According to HSE06, Ti2SiC (No. 160) has a minimum optical phonon frequency ω_min at the Γ point (imaginary modes negative) of 193.1 cm^-1.